zinc-blende indium monophosphide, antimony-for-indium substitution (Sb_In), M_tot = 0 μ_B at q = +2, M_tot = 1 μ_B at q = +1 | HISS + one-dimensional multiphonon theory with HSE06 coupling (remark: other routes probably dominate; depends on where the coupling is taken; such values missed their lab check badly, and real capture can be far faster) | direct MPE hole capture cross section at 300 K (initial charge +1) 2.1e-24 cm²
a-InGaZnO (In:Ga:Zn = 2:1:2), In atom (with a share of the trapped electrons; neighbours O at 2.16, 2.25, 2.28 and 2.31 Å; nearest metal Zn at 3.08 Å; 3.91 Å from the defect) at interstitial H (charge -1; as a hydroxyl; nearest metals In at 2.6 Å, In at 2.7 Å, Ga at 2.7 Å, In at 2.8 Å and In at 3.0 Å) | r²SCAN (remark: a learned potential made the glass; it may ionize in a larger cell; metals trap two of the electrons, and in HSE06 such forms are almost never as stable as charge +1; includes a lasting rearrangement of the glass) | number of s electrons gained within the atom's sphere on introducing the defect 0.22
S-deficient monolayer MoS2 lacking one in 16 of the top-layer S atoms, etch step CH3F(g) → CH3 (near the surface, with no covalent bond to it) + F (on 2 Mo) (CH3F breaking its C-F bond), simulation cell of 1.40 nm² | RPBE//r2SCAN+rVV10 (remark: not checked against measurements; its electronic state is in doubt) | activation energy from the adsorbed state 1.43 eV | transition-state energy relative to the separated reactants 1.55 eV | reverse activation energy 0.40 eV | overall activation barrier ΔE‡ (largest uphill difference between any state and a subsequent one) 1.55 eV
an O vacancy near the interface of GeO2 on Ge(001) (model 2), 1.5 Å into the Ge from interface 1, total charge 0, reaction: Ge-Ge + H2 → Ge-H + H-Ge | r2SCAN+rVV10 (remark: one path at one site in one model; not checked against measurements) | ΔE_IS vs. neutral site + H2(g) -0.08 eV | E_TS − E(site⁰) − E(H2, gas) 2.37 eV
beta-yttrium(III) fluoride, interstitial argon atom (Ar_i) | r2SCAN with HSE06 band edges (remark: the carriers may be the host's own; a lower state may be missing; a charge may not be stable; the host's gap may be too narrow; the carriers probably lie mostly on the host's atoms) | transition level ε(0/2−) measured from the VBM 9.01 eV | transition level ε(0/2−) measured down from the CBM 1.25 eV | transition level ε(2−/4−) measured from the VBM 9.64 eV | transition level ε(2−/4−) measured down from the CBM 0.62 eV
ferroelectric Pca2_1 Hf0.5Zr0.5O2(001) film sandwiched between Ta-terminated TaN(111) electrodes under short-circuit conditions, 8 cation planes thick, ordered alloy, rock-salt TaN strained to fit the film, abrupt single-domain model, polarization counted from cubic fluorite, with 1/2 H added for each outermost cation at its top interface, polarized toward the top interface, planes counted from the interface that the polarization points away from | r2SCAN+rVV10 (remark: not checked against measurements; an electrode reconstructed) | Bader charge averaged over the cations in cation plane 7 2.65 e | Bader charge averaged over the cations in cation plane 8 2.32 e
the transition state of the gas-phase protolysis SiCl(CH3)3 + CH3CH2OH → Si(CH3)3(OCH2CH3) + HCl, singlet path | ωB97X-D3(BJ) | incipient H–Cl bond distance 2.02 angstrom | Mayer bond order of the forming H-Cl bond 0.15
surface reaction HCO* → CH* + O* over η2-CuAl(001) (Al/Cu termination, b < c < a setting) | r2SCAN+rVV10//rev-vdW-DF2 (remark: not checked against measurements) | reaction energy with each species adsorbed separately -1.02 eV